{"compound": "Pt(111) (clean surface)", "system": "N atom (bonded to 3 Pt of the surface) of adsorbed atomic N, at a coverage of 0.94/nm²", "method": "r²SCAN ΔSCF on r²SCAN+rVV10 geometries", "N 1s BE (vs. EF, one-point calibration to experiment) [eV]": 397.41}
{"compound": "SiO2(101) (α-cristobalite, single SiOH: 4.9 nm⁻²)", "system": "N atom (in a molecule with no bond to the surface; bonded to 2 C and Si; accepting an H bond from O; one of 2 alike) of intact adsorbed SiH2(NMe2)2, at a coverage of 0.61/nm²", "method": "HSE06 ΔSCF on r²SCAN+rVV10 geometries", "remark": "its lab check passed, but had no case like this", "EB(N 1s) (adsorbate-free surface E_vac = 0, calibrated to one experimental line) [eV]": 404.72}
{"compound": "Cu(111) (clean surface)", "system": "N atom (bonded to 2 C and Si, and to Cu of the surface) of intact adsorbed SiH2(NMe2)2, at a coverage of 1.14/nm²", "method": "PBEsol ΔSCF on r²SCAN+rVV10 geometries", "remark": "its lab check passed, but had no case like this", "N 1s BE (vs. EF, one-point calibration to experiment) [eV]": 399.02}
{"compound": "fluorinated monoclinic HfO2(001) surface with 7.6 bridging F atoms per nm²", "system": "N atom (bonded to H and 2 Si) of intact adsorbed SiMe3(NHSiMe3), at a coverage of 0.95/nm²", "method": "r²SCAN ΔSCF on r²SCAN+rVV10 geometries", "remark": "its lab check passed, but had no case like this; one of several forms of this termination; the surface is metastable, as it has a lower form", "EB(N 1s) (adsorbate-free surface E_vac = 0, calibrated to one experimental line) [eV]": 403.15}